Simulation summary

According to MACE-MPA-0+D3(BJ) (machine-learned potential), Li4 S1 Se3 Sn2 Te2 (P1, #1) has an incompressibility of 27 GPa.